Computed values

La2MgRh4Ga3 in P-4m2 was studied in r2SCAN, where its permittivity at 633 nm (ε1) equals 1.3 and its permittivity at 633 nm (ε2) equals 20.
tetragonal Zn4CoZr5 in P4/mmm, No. 123 was studied in r2SCAN, where its permittivity at 633 nm (ε1) equals 5.4 and its permittivity at 633 nm (ε2) equals 25.
Within r2SCAN, hexagonal NiSrAs in P63/mmc, No. 194 is found to have a permittivity at 633 nm (ε1) of 1.2 and a permittivity at 633 nm (ε2) of 5.9.
tetragonal Al4PdY5 in P4/mmm, No. 123 was studied in r2SCAN, where its permittivity at 633 nm (ε1) equals -1.9 and its permittivity at 633 nm (ε2) equals 27.
Within r2SCAN, Sr2Au9Bi in R-3m is found to have a permittivity at 633 nm (ε1) of -9.1 and a permittivity at 633 nm (ε2) of 20.
Within r2SCAN, monoclinic Zr8O3N2 in C2/m, No. 12 is found to have a permittivity at 633 nm (ε1) of 4.8 and a permittivity at 633 nm (ε2) of 17.
YbAuBi in P63mc was studied in r²SCAN+rVV10, where its permittivity at 633 nm (ε1) equals 16 and its permittivity at 633 nm (ε2) equals 17.
Within r2SCAN, rhombohedral Pt3Y2Ca2 in R-3m, No. 166 is found to have a permittivity at 633 nm (ε1) of 0.11 and a permittivity at 633 nm (ε2) of 15.